Relaxed structures from a DFT study of these cases:
- a 2-atom Sb cluster on Pt(111)
- a single Sb adatom on Pt(111)
- a 3-atom Sb cluster on Pt(111)
- a 4-atom Sb cluster on Pt(111)
- a 5-atom Sb cluster on Pt(111)
- a 6-atom Sb cluster on Pt(111)

They can include metastable forms and reference structures, such as a clean host or a free molecule. Learned potentials proposed many of the starting structures, and made any amorphous part.

A slab (Pt64Sb), relaxed in r2SCAN+rVV10 with the first 32 atoms held:
65
Lattice="11.1036 0 0 5.5518 9.616 0 0 0 25.3" pbc="T T F"
Pt 1.388 0.801 2
Pt 4.164 0.801 2
Pt 6.94 0.801 2
Pt 9.716 0.801 2
Pt 2.776 3.205 2
Pt 5.552 3.205 2
Pt 8.328 3.205 2
Pt 11.104 3.205 2
Pt 4.164 5.609 2
Pt 6.94 5.609 2
Pt 9.716 5.609 2
Pt 12.492 5.609 2
Pt 5.552 8.013 2
Pt 8.328 8.013 2
Pt 11.104 8.013 2
Pt 13.879 8.013 2
Pt 2.776 1.603 4.266
Pt 5.552 1.603 4.266
Pt 8.328 1.603 4.266
Pt 11.104 1.603 4.266
Pt 4.164 4.007 4.266
Pt 6.94 4.007 4.266
Pt 9.716 4.007 4.266
Pt 12.492 4.007 4.266
Pt 5.552 6.411 4.266
Pt 8.328 6.411 4.266
Pt 11.104 6.411 4.266
Pt 13.879 6.411 4.266
Pt 6.94 8.815 4.266
Pt 9.716 8.815 4.266
Pt 12.492 8.815 4.266
Pt 15.267 8.815 4.266
Pt 8.324 0.002 6.508
Pt 11.1 0.002 6.508
Pt 4.16 2.405 6.498
Pt 6.954 2.413 6.522
Pt 12.47 2.413 6.521
Pt 5.55 4.806 6.508
Pt 13.872 4.806 6.508
Pt 6.939 7.209 6.508
Pt 9.712 7.19 6.521
Pt 12.485 7.208 6.508
Pt 15.264 7.211 6.507
Pt 8.324 9.615 6.497
Pt 11.102 9.614 6.498
Pt 9.71 2.41 6.551
Pt 8.329 4.802 6.551
Pt 11.092 4.802 6.55
Pt 1.388 0.784 8.79
Pt 4.151 0.796 8.787
Pt 6.913 0.786 8.791
Pt 9.701 0.755 8.797
Pt 2.778 3.192 8.791
Pt 5.523 3.193 8.791
Pt 4.149 5.603 8.792
Pt 6.891 5.622 8.797
Pt 12.51 5.622 8.795
Pt 5.537 8.006 8.792
Pt 8.311 8.024 8.79
Pt 11.092 8.024 8.791
Pt 13.865 8.006 8.792
Pt 8.246 3.16 8.884
Pt 11.158 3.157 8.88
Pt 9.7 5.682 8.88
Sb 9.706 4.003 10.809

A slab (Pt64Sb), relaxed in r2SCAN+rVV10 with the first 32 atoms held:
65
Lattice="11.1036 0 0 5.5518 9.616 0 0 0 25.3" pbc="T T F"
Pt 1.388 0.801 2
Pt 4.164 0.801 2
Pt 6.94 0.801 2
Pt 9.716 0.801 2
Pt 2.776 3.205 2
Pt 5.552 3.205 2
Pt 8.328 3.205 2
Pt 11.104 3.205 2
Pt 4.164 5.609 2
Pt 6.94 5.609 2
Pt 9.716 5.609 2
Pt 12.492 5.609 2
Pt 5.552 8.013 2
Pt 8.328 8.013 2
Pt 11.104 8.013 2
Pt 13.879 8.013 2
Pt 2.776 1.603 4.266
Pt 5.552 1.603 4.266
Pt 8.328 1.603 4.266
Pt 11.104 1.603 4.266
Pt 4.164 4.007 4.266
Pt 6.94 4.007 4.266
Pt 9.716 4.007 4.266
Pt 12.492 4.007 4.266
Pt 5.552 6.411 4.266
Pt 8.328 6.411 4.266
Pt 11.104 6.411 4.266
Pt 13.879 6.411 4.266
Pt 6.94 8.815 4.266
Pt 9.716 8.815 4.266
Pt 12.492 8.815 4.266
Pt 15.267 8.815 4.266
Pt 2.773 0 6.502
Pt 5.55 0 6.508
Pt 8.327 0.001 6.502
Pt 1.391 2.407 6.498
Pt 4.172 2.41 6.528
Pt 6.927 2.411 6.529
Pt 9.708 2.407 6.498
Pt 2.784 4.813 6.528
Pt 8.313 4.813 6.529
Pt 11.101 4.807 6.502
Pt 4.162 7.199 6.529
Pt 6.936 7.198 6.529
Pt 9.712 7.211 6.507
Pt 12.49 7.212 6.508
Pt 5.55 9.609 6.498
Pt 5.548 4.807 6.552
Pt 1.376 0.799 8.788
Pt 4.143 0.78 8.795
Pt 6.939 0.778 8.795
Pt 9.708 0.798 8.788
Pt 2.738 3.185 8.79
Pt 8.349 3.183 8.79
Pt 11.094 3.198 8.788
Pt 9.725 5.605 8.795
Pt 12.461 5.605 8.795
Pt 5.542 8.045 8.79
Pt 8.327 8.026 8.795
Pt 11.091 8.008 8.793
Pt 13.858 8.027 8.795
Pt 5.543 3.122 8.874
Pt 4.086 5.645 8.874
Pt 6.996 5.643 8.874
Sb 5.54 4.803 10.804

A slab (Pt64Sb), relaxed in RPBE with the first 32 atoms held:
65
Lattice="11.2939 0 0 5.6469 9.7808 0 0 0 25.7336" pbc="T T F"
Pt 1.412 0.815 2.034
Pt 4.235 0.815 2.034
Pt 7.059 0.815 2.034
Pt 9.883 0.815 2.034
Pt 2.824 3.26 2.034
Pt 5.647 3.26 2.034
Pt 8.471 3.26 2.034
Pt 11.294 3.26 2.034
Pt 4.235 5.705 2.034
Pt 7.059 5.705 2.034
Pt 9.883 5.705 2.034
Pt 12.706 5.705 2.034
Pt 5.647 8.15 2.034
Pt 8.471 8.15 2.034
Pt 11.294 8.15 2.034
Pt 14.117 8.15 2.034
Pt 2.824 1.631 4.339
Pt 5.647 1.631 4.339
Pt 8.471 1.631 4.339
Pt 11.294 1.631 4.339
Pt 4.235 4.076 4.339
Pt 7.059 4.076 4.339
Pt 9.883 4.076 4.339
Pt 12.706 4.076 4.339
Pt 5.647 6.521 4.339
Pt 8.471 6.521 4.339
Pt 11.294 6.521 4.339
Pt 14.117 6.521 4.339
Pt 7.059 8.966 4.339
Pt 9.883 8.966 4.339
Pt 12.706 8.966 4.339
Pt 15.529 8.966 4.339
Pt 8.467 0.002 6.616
Pt 11.29 0.003 6.616
Pt 4.232 2.446 6.606
Pt 7.074 2.455 6.631
Pt 12.683 2.455 6.631
Pt 5.646 4.888 6.616
Pt 14.11 4.888 6.616
Pt 7.058 7.332 6.616
Pt 9.878 7.312 6.631
Pt 12.699 7.332 6.616
Pt 15.525 7.334 6.615
Pt 8.466 9.779 6.606
Pt 11.292 9.779 6.606
Pt 9.878 2.452 6.66
Pt 8.473 4.885 6.66
Pt 11.282 4.884 6.66
Pt 1.416 0.799 8.935
Pt 4.226 0.811 8.931
Pt 7.035 0.8 8.935
Pt 9.872 0.768 8.941
Pt 2.83 3.249 8.934
Pt 5.621 3.249 8.935
Pt 4.224 5.701 8.936
Pt 7.012 5.722 8.941
Pt 12.731 5.721 8.941
Pt 5.636 8.146 8.936
Pt 14.107 8.146 8.936
Pt 8.457 8.165 8.935
Pt 11.286 8.164 8.935
Pt 8.39 3.215 9.037
Pt 11.355 3.213 9.034
Pt 9.871 5.784 9.034
Sb 9.876 4.073 10.987

A slab (Pt64Sb), relaxed in PBEsol with the first 32 atoms held:
65
Lattice="11.0829 0 0 5.5415 9.5981 0 0 0 25.2529" pbc="T T F"
Pt 1.386 0.799 1.996
Pt 4.156 0.799 1.996
Pt 6.927 0.799 1.996
Pt 9.698 0.799 1.996
Pt 2.771 3.199 1.996
Pt 5.542 3.199 1.996
Pt 8.312 3.199 1.996
Pt 11.083 3.199 1.996
Pt 4.156 5.599 1.996
Pt 6.927 5.599 1.996
Pt 9.698 5.599 1.996
Pt 12.469 5.599 1.996
Pt 5.542 7.998 1.996
Pt 8.312 7.998 1.996
Pt 11.083 7.998 1.996
Pt 13.853 7.998 1.996
Pt 2.771 1.6 4.258
Pt 5.542 1.6 4.258
Pt 8.312 1.6 4.258
Pt 11.083 1.6 4.258
Pt 4.156 4 4.258
Pt 6.927 4 4.258
Pt 9.698 4 4.258
Pt 12.469 4 4.258
Pt 5.542 6.399 4.258
Pt 8.312 6.399 4.258
Pt 11.083 6.399 4.258
Pt 13.853 6.399 4.258
Pt 6.927 8.799 4.258
Pt 9.698 8.799 4.258
Pt 12.469 8.799 4.258
Pt 15.239 8.799 4.258
Pt 0.005 0.006 6.495
Pt 2.775 0.002 6.486
Pt 5.549 0.003 6.485
Pt 8.319 0.007 6.496
Pt 4.162 2.404 6.485
Pt 6.946 2.411 6.503
Pt 9.705 2.41 6.531
Pt 12.462 2.41 6.504
Pt 2.774 4.802 6.496
Pt 5.551 4.802 6.496
Pt 8.325 4.8 6.531
Pt 11.085 4.8 6.532
Pt 4.162 7.202 6.493
Pt 6.935 7.2 6.495
Pt 9.704 7.188 6.504
Pt 12.472 7.2 6.496
Pt 1.413 0.798 8.765
Pt 4.17 0.808 8.762
Pt 6.929 0.797 8.765
Pt 9.713 0.773 8.774
Pt 2.802 3.202 8.765
Pt 5.54 3.202 8.765
Pt 8.26 3.169 8.84
Pt 11.165 3.171 8.845
Pt 4.172 5.608 8.767
Pt 6.912 5.625 8.773
Pt 12.515 5.626 8.775
Pt 9.714 5.684 8.845
Pt 5.556 8.007 8.767
Pt 8.324 8.023 8.766
Pt 11.101 8.023 8.765
Pt 13.87 8.007 8.767
Sb 9.709 4.005 10.781

A slab (Pt64Sb2), relaxed in r2SCAN+rVV10 with the first 32 atoms held:
66
Lattice="11.1036 0 0 5.5518 9.616 0 0 0 25.3" pbc="T T F"
Pt 1.388 0.801 2
Pt 4.164 0.801 2
Pt 6.94 0.801 2
Pt 9.716 0.801 2
Pt 2.776 3.205 2
Pt 5.552 3.205 2
Pt 8.328 3.205 2
Pt 11.104 3.205 2
Pt 4.164 5.609 2
Pt 6.94 5.609 2
Pt 9.716 5.609 2
Pt 12.492 5.609 2
Pt 5.552 8.013 2
Pt 8.328 8.013 2
Pt 11.104 8.013 2
Pt 13.879 8.013 2
Pt 2.776 1.603 4.266
Pt 5.552 1.603 4.266
Pt 8.328 1.603 4.266
Pt 11.104 1.603 4.266
Pt 4.164 4.007 4.266
Pt 6.94 4.007 4.266
Pt 9.716 4.007 4.266
Pt 12.492 4.007 4.266
Pt 5.552 6.411 4.266
Pt 8.328 6.411 4.266
Pt 11.104 6.411 4.266
Pt 13.879 6.411 4.266
Pt 6.94 8.815 4.266
Pt 9.716 8.815 4.266
Pt 12.492 8.815 4.266
Pt 15.267 8.815 4.266
Pt 8.302 0.015 6.52
Pt 11.099 0.012 6.5
Pt 6.922 2.406 6.543
Pt 9.701 2.412 6.509
Pt 12.485 2.41 6.507
Pt 5.538 4.796 6.5
Pt 8.318 4.815 6.515
Pt 11.092 4.82 6.509
Pt 13.87 4.808 6.499
Pt 6.944 7.231 6.501
Pt 9.705 7.228 6.543
Pt 12.467 7.229 6.519
Pt 15.256 7.221 6.489
Pt 2.795 0.019 6.569
Pt 5.541 0.007 6.582
Pt 4.158 2.379 6.569
Pt 1.323 0.832 8.8
Pt 9.709 0.807 8.793
Pt 2.715 3.239 8.8
Pt 8.33 3.231 8.811
Pt 11.074 3.219 8.794
Pt 5.52 3.334 8.838
Pt 4.125 5.643 8.791
Pt 6.895 5.632 8.783
Pt 9.693 5.59 8.812
Pt 12.483 5.605 8.791
Pt 5.5 8.026 8.791
Pt 8.195 7.972 8.839
Pt 13.889 8.004 8.8
Pt 7.012 0.774 8.875
Pt 11.161 7.957 8.873
Pt 4.092 0.837 8.997
Sb 5.757 1.807 10.846
Sb 9.643 8.521 10.845

A slab (Pt64Sb2), relaxed in r2SCAN+rVV10 with the first 32 atoms held:
66
Lattice="11.1036 0 0 5.5518 9.616 0 0 0 25.3" pbc="T T F"
Pt 1.388 0.801 2
Pt 4.164 0.801 2
Pt 6.94 0.801 2
Pt 9.716 0.801 2
Pt 2.776 3.205 2
Pt 5.552 3.205 2
Pt 8.328 3.205 2
Pt 11.104 3.205 2
Pt 4.164 5.609 2
Pt 6.94 5.609 2
Pt 9.716 5.609 2
Pt 12.492 5.609 2
Pt 5.552 8.013 2
Pt 8.328 8.013 2
Pt 11.104 8.013 2
Pt 13.879 8.013 2
Pt 2.776 1.603 4.266
Pt 5.552 1.603 4.266
Pt 8.328 1.603 4.266
Pt 11.104 1.603 4.266
Pt 4.164 4.007 4.266
Pt 6.94 4.007 4.266
Pt 9.716 4.007 4.266
Pt 12.492 4.007 4.266
Pt 5.552 6.411 4.266
Pt 8.328 6.411 4.266
Pt 11.104 6.411 4.266
Pt 13.879 6.411 4.266
Pt 6.94 8.815 4.266
Pt 9.716 8.815 4.266
Pt 12.492 8.815 4.266
Pt 15.267 8.815 4.266
Pt 0.018 0.005 6.519
Pt 8.326 0.001 6.497
Pt 1.406 2.398 6.542
Pt 6.937 2.407 6.518
Pt 9.726 2.4 6.499
Pt 2.784 4.796 6.518
Pt 5.555 4.8 6.518
Pt 8.337 4.808 6.505
Pt 11.116 4.809 6.499
Pt 4.178 7.208 6.503
Pt 6.953 7.221 6.518
Pt 9.716 7.222 6.518
Pt 12.494 7.221 6.497
Pt 2.789 0.013 6.57
Pt 5.528 0.02 6.559
Pt 4.165 2.394 6.571
Pt 6.994 0.781 8.8
Pt 9.706 0.794 8.795
Pt 5.675 3.246 8.83
Pt 8.375 3.199 8.799
Pt 11.08 3.227 8.803
Pt 4.178 5.634 8.806
Pt 6.962 5.606 8.794
Pt 9.752 5.586 8.798
Pt 12.499 5.634 8.794
Pt 8.361 7.902 8.83
Pt 5.545 8.001 8.805
Pt 11.156 7.991 8.8
Pt 13.899 8.01 8.796
Pt 1.308 0.847 8.865
Pt 2.702 3.264 8.864
Pt 4.218 0.781 9.002
Sb 4.227 2.731 10.84
Sb 8.09 9.415 10.84

A slab (Pt64Sb2), relaxed in RPBE with the first 32 atoms held:
66
Lattice="11.2939 0 0 5.6469 9.7808 0 0 0 25.7336" pbc="T T F"
Pt 1.412 0.815 2.034
Pt 4.235 0.815 2.034
Pt 7.059 0.815 2.034
Pt 9.883 0.815 2.034
Pt 2.824 3.26 2.034
Pt 5.647 3.26 2.034
Pt 8.471 3.26 2.034
Pt 11.294 3.26 2.034
Pt 4.235 5.705 2.034
Pt 7.059 5.705 2.034
Pt 9.883 5.705 2.034
Pt 12.706 5.705 2.034
Pt 5.647 8.15 2.034
Pt 8.471 8.15 2.034
Pt 11.294 8.15 2.034
Pt 14.117 8.15 2.034
Pt 2.824 1.631 4.339
Pt 5.647 1.631 4.339
Pt 8.471 1.631 4.339
Pt 11.294 1.631 4.339
Pt 4.235 4.076 4.339
Pt 7.059 4.076 4.339
Pt 9.883 4.076 4.339
Pt 12.706 4.076 4.339
Pt 5.647 6.521 4.339
Pt 8.471 6.521 4.339
Pt 11.294 6.521 4.339
Pt 14.117 6.521 4.339
Pt 7.059 8.966 4.339
Pt 9.883 8.966 4.339
Pt 12.706 8.966 4.339
Pt 15.529 8.966 4.339
Pt 8.442 0.014 6.627
Pt 11.29 0.009 6.605
Pt 12.699 2.449 6.613
Pt 9.865 2.451 6.615
Pt 5.634 4.875 6.609
Pt 8.459 4.897 6.621
Pt 11.28 4.902 6.615
Pt 14.107 4.888 6.605
Pt 15.517 7.342 6.594
Pt 7.065 7.355 6.609
Pt 12.68 7.353 6.627
Pt 2.844 0.017 6.679
Pt 5.635 0.006 6.692
Pt 4.231 2.418 6.678
Pt 7.038 2.445 6.652
Pt 9.872 7.353 6.652
Pt 1.348 0.848 8.941
Pt 9.882 0.82 8.932
Pt 2.762 3.297 8.941
Pt 11.267 3.275 8.935
Pt 4.199 5.74 8.931
Pt 7.016 5.729 8.924
Pt 12.7 5.701 8.932
Pt 14.133 8.141 8.939
Pt 5.598 8.164 8.931
Pt 7.141 0.787 9.027
Pt 8.478 3.287 8.953
Pt 5.616 3.395 8.993
Pt 9.862 5.685 8.954
Pt 8.337 8.109 8.993
Pt 11.36 8.092 9.027
Pt 4.162 0.856 9.155
Sb 5.862 1.832 11.021
Sb 9.815 8.674 11.022

A slab (Pt64Sb2), relaxed in PBEsol with the first 32 atoms held:
66
Lattice="11.0829 0 0 5.5415 9.5981 0 0 0 25.2529" pbc="T T F"
Pt 1.386 0.799 1.996
Pt 4.156 0.799 1.996
Pt 6.927 0.799 1.996
Pt 9.698 0.799 1.996
Pt 2.771 3.199 1.996
Pt 5.542 3.199 1.996
Pt 8.312 3.199 1.996
Pt 11.083 3.199 1.996
Pt 4.156 5.599 1.996
Pt 6.927 5.599 1.996
Pt 9.698 5.599 1.996
Pt 12.469 5.599 1.996
Pt 5.542 7.998 1.996
Pt 8.312 7.998 1.996
Pt 11.083 7.998 1.996
Pt 13.853 7.998 1.996
Pt 2.771 1.6 4.258
Pt 5.542 1.6 4.258
Pt 8.312 1.6 4.258
Pt 11.083 1.6 4.258
Pt 4.156 4 4.258
Pt 6.927 4 4.258
Pt 9.698 4 4.258
Pt 12.469 4 4.258
Pt 5.542 6.399 4.258
Pt 8.312 6.399 4.258
Pt 11.083 6.399 4.258
Pt 13.853 6.399 4.258
Pt 6.927 8.799 4.258
Pt 9.698 8.799 4.258
Pt 12.469 8.799 4.258
Pt 15.239 8.799 4.258
Pt 2.786 0.014 6.546
Pt 8.292 0.011 6.501
Pt 11.08 0.008 6.486
Pt 4.151 2.379 6.546
Pt 6.911 2.4 6.526
Pt 9.683 2.405 6.496
Pt 12.461 2.403 6.494
Pt 5.531 4.789 6.487
Pt 8.304 4.804 6.503
Pt 11.07 4.809 6.496
Pt 13.845 4.797 6.486
Pt 6.93 7.213 6.487
Pt 9.689 7.212 6.526
Pt 12.449 7.211 6.501
Pt 15.229 7.204 6.477
Pt 5.532 0.006 6.56
Pt 1.331 0.829 8.774
Pt 7.003 0.771 8.837
Pt 9.7 0.806 8.764
Pt 2.719 3.233 8.774
Pt 8.319 3.222 8.789
Pt 11.06 3.213 8.768
Pt 5.515 3.321 8.81
Pt 4.126 5.63 8.764
Pt 6.892 5.619 8.759
Pt 9.681 5.583 8.789
Pt 12.465 5.594 8.764
Pt 11.147 7.948 8.838
Pt 5.5 8.009 8.764
Pt 8.194 7.961 8.811
Pt 13.87 7.989 8.77
Pt 4.09 0.838 8.944
Sb 5.745 1.782 10.821
Sb 9.641 8.529 10.822

A slab (Pt64Sb3), relaxed in r2SCAN+rVV10 with the first 32 atoms held:
67
Lattice="11.1036 0 0 5.5518 9.616 0 0 0 25.3" pbc="T T F"
Pt 1.388 0.801 2
Pt 4.164 0.801 2
Pt 6.94 0.801 2
Pt 9.716 0.801 2
Pt 2.776 3.205 2
Pt 5.552 3.205 2
Pt 8.328 3.205 2
Pt 11.104 3.205 2
Pt 4.164 5.609 2
Pt 6.94 5.609 2
Pt 9.716 5.609 2
Pt 12.492 5.609 2
Pt 5.552 8.013 2
Pt 8.328 8.013 2
Pt 11.104 8.013 2
Pt 13.879 8.013 2
Pt 2.776 1.603 4.266
Pt 5.552 1.603 4.266
Pt 8.328 1.603 4.266
Pt 11.104 1.603 4.266
Pt 4.164 4.007 4.266
Pt 6.94 4.007 4.266
Pt 9.716 4.007 4.266
Pt 12.492 4.007 4.266
Pt 5.552 6.411 4.266
Pt 8.328 6.411 4.266
Pt 11.104 6.411 4.266
Pt 13.879 6.411 4.266
Pt 6.94 8.815 4.266
Pt 9.716 8.815 4.266
Pt 12.492 8.815 4.266
Pt 15.267 8.815 4.266
Pt 1.385 2.375 6.508
Pt 4.165 2.389 6.511
Pt 6.946 2.374 6.507
Pt 9.715 2.389 6.494
Pt 2.786 4.806 6.504
Pt 5.541 4.808 6.505
Pt 8.32 4.806 6.489
Pt 11.109 4.805 6.488
Pt 9.714 7.227 6.513
Pt 12.505 7.215 6.549
Pt 8.33 9.607 6.548
Pt 11.109 9.606 6.549
Pt 6.929 7.218 6.551
Pt 15.268 7.234 6.577
Pt 5.56 9.59 6.567
Pt 13.879 9.589 6.57
Pt 4.178 0.821 8.835
Pt 9.729 0.864 8.796
Pt 2.777 3.196 8.794
Pt 5.576 3.197 8.791
Pt 8.353 3.225 8.793
Pt 11.104 3.22 8.791
Pt 4.168 5.481 8.813
Pt 6.966 5.555 8.789
Pt 9.724 5.567 8.786
Pt 12.48 5.551 8.789
Pt 11.045 7.933 8.85
Pt 1.407 0.918 8.862
Pt 6.953 0.92 8.862
Pt 8.399 7.938 8.86
Pt 5.584 8.026 8.968
Pt 13.864 8.024 8.971
Sb 7.188 8.967 10.847
Sb 12.243 8.965 10.839
Sb 4.176 6.936 10.881

A slab (Pt64Sb3), relaxed in r2SCAN+rVV10 with the first 32 atoms held:
67
Lattice="11.1036 0 0 5.5518 9.616 0 0 0 25.3" pbc="T T F"
Pt 1.388 0.801 2
Pt 4.164 0.801 2
Pt 6.94 0.801 2
Pt 9.716 0.801 2
Pt 2.776 3.205 2
Pt 5.552 3.205 2
Pt 8.328 3.205 2
Pt 11.104 3.205 2
Pt 4.164 5.609 2
Pt 6.94 5.609 2
Pt 9.716 5.609 2
Pt 12.492 5.609 2
Pt 5.552 8.013 2
Pt 8.328 8.013 2
Pt 11.104 8.013 2
Pt 13.879 8.013 2
Pt 2.776 1.603 4.266
Pt 5.552 1.603 4.266
Pt 8.328 1.603 4.266
Pt 11.104 1.603 4.266
Pt 4.164 4.007 4.266
Pt 6.94 4.007 4.266
Pt 9.716 4.007 4.266
Pt 12.492 4.007 4.266
Pt 5.552 6.411 4.266
Pt 8.328 6.411 4.266
Pt 11.104 6.411 4.266
Pt 13.879 6.411 4.266
Pt 6.94 8.815 4.266
Pt 9.716 8.815 4.266
Pt 12.492 8.815 4.266
Pt 15.267 8.815 4.266
Pt 5.553 0.006 6.508
Pt 8.325 0.006 6.508
Pt 1.388 2.393 6.496
Pt 4.176 2.421 6.514
Pt 6.939 2.42 6.531
Pt 9.702 2.422 6.515
Pt 2.779 4.808 6.498
Pt 11.101 4.808 6.498
Pt 4.168 7.22 6.519
Pt 9.71 7.22 6.519
Pt 12.492 7.209 6.502
Pt 5.553 9.602 6.512
Pt 8.324 9.599 6.514
Pt 5.569 4.821 6.558
Pt 8.308 4.821 6.557
Pt 6.938 7.188 6.564
Pt 1.386 0.817 8.795
Pt 4.157 0.811 8.781
Pt 6.937 0.787 8.796
Pt 9.717 0.81 8.781
Pt 2.745 3.204 8.797
Pt 5.454 3.181 8.843
Pt 8.423 3.182 8.844
Pt 11.133 3.203 8.798
Pt 4.102 5.616 8.787
Pt 9.777 5.615 8.785
Pt 12.491 5.606 8.801
Pt 5.455 8.043 8.841
Pt 8.42 8.042 8.843
Pt 11.135 8.015 8.803
Pt 13.843 8.015 8.803
Pt 6.939 5.626 8.998
Sb 6.936 3.664 10.88
Sb 6.935 7.573 10.886
Sb 6.846 5.613 12.84

A slab (Pt64Sb3), relaxed in RPBE with the first 32 atoms held:
67
Lattice="11.2939 0 0 5.6469 9.7808 0 0 0 25.7336" pbc="T T F"
Pt 1.412 0.815 2.034
Pt 4.235 0.815 2.034
Pt 7.059 0.815 2.034
Pt 9.883 0.815 2.034
Pt 2.824 3.26 2.034
Pt 5.647 3.26 2.034
Pt 8.471 3.26 2.034
Pt 11.294 3.26 2.034
Pt 4.235 5.705 2.034
Pt 7.059 5.705 2.034
Pt 9.883 5.705 2.034
Pt 12.706 5.705 2.034
Pt 5.647 8.15 2.034
Pt 8.471 8.15 2.034
Pt 11.294 8.15 2.034
Pt 14.117 8.15 2.034
Pt 2.824 1.631 4.339
Pt 5.647 1.631 4.339
Pt 8.471 1.631 4.339
Pt 11.294 1.631 4.339
Pt 4.235 4.076 4.339
Pt 7.059 4.076 4.339
Pt 9.883 4.076 4.339
Pt 12.706 4.076 4.339
Pt 5.647 6.521 4.339
Pt 8.471 6.521 4.339
Pt 11.294 6.521 4.339
Pt 14.117 6.521 4.339
Pt 7.059 8.966 4.339
Pt 9.883 8.966 4.339
Pt 12.706 8.966 4.339
Pt 15.529 8.966 4.339
Pt 1.411 2.418 6.615
Pt 4.238 2.429 6.619
Pt 7.065 2.419 6.614
Pt 9.885 2.432 6.601
Pt 2.838 4.893 6.615
Pt 5.638 4.894 6.615
Pt 8.466 4.892 6.597
Pt 11.304 4.892 6.597
Pt 9.884 7.352 6.625
Pt 7.048 7.345 6.662
Pt 12.721 7.345 6.662
Pt 15.531 7.358 6.689
Pt 5.654 9.756 6.678
Pt 8.471 9.771 6.658
Pt 11.299 9.771 6.657
Pt 14.116 9.756 6.678
Pt 9.888 0.884 8.94
Pt 2.818 3.249 8.935
Pt 5.662 3.249 8.934
Pt 8.488 3.277 8.935
Pt 11.287 3.277 8.934
Pt 7.083 5.643 8.934
Pt 12.691 5.642 8.934
Pt 9.887 5.658 8.928
Pt 4.242 0.831 8.981
Pt 1.422 0.935 9.013
Pt 7.062 0.936 9.011
Pt 4.239 5.571 8.97
Pt 8.541 8.067 9.012
Pt 11.232 8.065 9.009
Pt 5.675 8.162 9.127
Pt 14.096 8.163 9.13
Sb 7.307 9.12 11.021
Sb 12.459 9.123 11.019
Sb 4.24 7.061 11.062

A slab (Pt64Sb3), relaxed in PBEsol with the first 32 atoms held:
67
Lattice="11.0829 0 0 5.5415 9.5981 0 0 0 25.2529" pbc="T T F"
Pt 1.386 0.799 1.996
Pt 4.156 0.799 1.996
Pt 6.927 0.799 1.996
Pt 9.698 0.799 1.996
Pt 2.771 3.199 1.996
Pt 5.542 3.199 1.996
Pt 8.312 3.199 1.996
Pt 11.083 3.199 1.996
Pt 4.156 5.599 1.996
Pt 6.927 5.599 1.996
Pt 9.698 5.599 1.996
Pt 12.469 5.599 1.996
Pt 5.542 7.998 1.996
Pt 8.312 7.998 1.996
Pt 11.083 7.998 1.996
Pt 13.853 7.998 1.996
Pt 2.771 1.6 4.258
Pt 5.542 1.6 4.258
Pt 8.312 1.6 4.258
Pt 11.083 1.6 4.258
Pt 4.156 4 4.258
Pt 6.927 4 4.258
Pt 9.698 4 4.258
Pt 12.469 4 4.258
Pt 5.542 6.399 4.258
Pt 8.312 6.399 4.258
Pt 11.083 6.399 4.258
Pt 13.853 6.399 4.258
Pt 6.927 8.799 4.258
Pt 9.698 8.799 4.258
Pt 12.469 8.799 4.258
Pt 15.239 8.799 4.258
Pt 1.386 2.38 6.492
Pt 4.159 2.384 6.502
Pt 6.931 2.381 6.492
Pt 9.7 2.39 6.484
Pt 2.782 4.799 6.495
Pt 5.535 4.8 6.495
Pt 8.308 4.8 6.481
Pt 11.091 4.8 6.481
Pt 6.918 7.204 6.533
Pt 9.699 7.21 6.497
Pt 12.48 7.204 6.533
Pt 5.547 9.58 6.545
Pt 8.314 9.591 6.534
Pt 11.086 9.59 6.533
Pt 13.852 9.58 6.546
Pt 15.241 7.215 6.55
Pt 4.16 0.809 8.819
Pt 1.392 0.908 8.83
Pt 6.928 0.909 8.828
Pt 9.701 0.859 8.777
Pt 2.765 3.187 8.77
Pt 5.552 3.188 8.77
Pt 8.325 3.214 8.768
Pt 11.076 3.214 8.767
Pt 4.159 5.477 8.796
Pt 6.944 5.544 8.772
Pt 12.457 5.543 8.772
Pt 9.7 5.555 8.762
Pt 8.376 7.92 8.827
Pt 11.024 7.918 8.825
Pt 5.565 8.009 8.912
Pt 13.834 8.01 8.915
Sb 7.147 8.934 10.821
Sb 12.245 8.939 10.82
Sb 4.159 6.963 10.859

A slab (Pt64Sb3), relaxed in RPBE with the first 32 atoms held:
67
Lattice="11.2939 0 0 5.6469 9.7808 0 0 0 25.7336" pbc="T T F"
Pt 1.412 0.815 2.034
Pt 4.235 0.815 2.034
Pt 7.059 0.815 2.034
Pt 9.883 0.815 2.034
Pt 2.824 3.26 2.034
Pt 5.647 3.26 2.034
Pt 8.471 3.26 2.034
Pt 11.294 3.26 2.034
Pt 4.235 5.705 2.034
Pt 7.059 5.705 2.034
Pt 9.883 5.705 2.034
Pt 12.706 5.705 2.034
Pt 5.647 8.15 2.034
Pt 8.471 8.15 2.034
Pt 11.294 8.15 2.034
Pt 14.117 8.15 2.034
Pt 2.824 1.631 4.339
Pt 5.647 1.631 4.339
Pt 8.471 1.631 4.339
Pt 11.294 1.631 4.339
Pt 4.235 4.076 4.339
Pt 7.059 4.076 4.339
Pt 9.883 4.076 4.339
Pt 12.706 4.076 4.339
Pt 5.647 6.521 4.339
Pt 8.471 6.521 4.339
Pt 11.294 6.521 4.339
Pt 14.117 6.521 4.339
Pt 7.059 8.966 4.339
Pt 9.883 8.966 4.339
Pt 12.706 8.966 4.339
Pt 15.529 8.966 4.339
Pt 5.649 0.01 6.611
Pt 8.472 0.01 6.611
Pt 1.413 2.437 6.601
Pt 4.253 2.465 6.622
Pt 7.06 2.469 6.639
Pt 9.867 2.465 6.622
Pt 2.83 4.893 6.602
Pt 11.289 4.892 6.601
Pt 4.248 7.343 6.625
Pt 9.873 7.343 6.625
Pt 12.707 7.337 6.605
Pt 5.653 9.764 6.623
Pt 8.468 9.765 6.622
Pt 5.67 4.906 6.667
Pt 8.45 4.907 6.668
Pt 7.061 7.313 6.673
Pt 1.415 0.836 8.934
Pt 4.236 0.828 8.92
Pt 7.064 0.805 8.931
Pt 9.89 0.828 8.921
Pt 2.796 3.262 8.934
Pt 11.328 3.262 8.934
Pt 4.17 5.715 8.927
Pt 9.953 5.716 8.924
Pt 12.709 5.709 8.935
Pt 11.329 8.16 8.937
Pt 14.089 8.159 8.937
Pt 5.552 3.242 8.999
Pt 8.572 3.241 8.998
Pt 5.557 8.184 8.998
Pt 8.567 8.185 8.997
Pt 7.059 5.723 9.165
Sb 7.064 3.753 11.071
Sb 7.064 7.684 11.079
Sb 7.06 5.713 13.095
